Task: estimate the HSE06 result for La2O6ScY [R3] (remark: doubtful).
Answer: electron band mass 0.66 m_0